Computed values

Crystal, Space group, System, Theory, Remark, Result, measured
Au-Ag-Zn compound Au3Ag7Zn, P3, "neutral gold self-interstitial, supercell size: 33 atoms", DFT (PBEsol), doubtful, average DOS within approximately ±0.4 eV of the Fermi level 0.250 states/eV per atom, -
Co-Ga-Al compound CoGa2Al6, P-62m, "(10-10) surface plane, 11.8 Å slab", PET-OMat-S (machine-learned potential), -, γ_surf 0.8 J/m2, -
Y-Au-Bi compound YAuBi2, P4/mmm, -, DFT (PBEsol), -, average DOS within approximately ±0.4 eV of the Fermi level 0.465 states/eV per atom, -
ordered Sn0.25Ge0.75, Imm2, -, PET-MAD-S 1.6 (machine-learned potential), -, volume 26 Å^3/atom, -
Ti-Pd-Pt-In compound Ti3Pd2PtIn3, P-62m, -, LAK, doubtful: it includes the strain energy of another functional's geometry, E_f -0.4 eV per atom, -
lead sulfide PbS, P6_3/mmc, "(11-20) surface plane, 4.1 Å slab", HSE06 hybrid DFT, -, E_vac − E_CBM 3.1 eV, PbS (Fm-3m): electron affinity = 4.6 eV (300 K)
yttrium zirconium oxide YZr4O9, P1, "neutral vacant oxygen site (site 9 of 9), 28-atom host supercell, chemical potentials taken from the elemental phases", DFT (PBEsol), -, defect formation energy 6.1 eV, -
NiAs-type ScTe, -, -, r2SCAN-L, -, average DOS within approximately ±0.2 eV of the Fermi level 0.788 states/eV per atom; average Fermi velocity 3.318 10⁵ m/s, -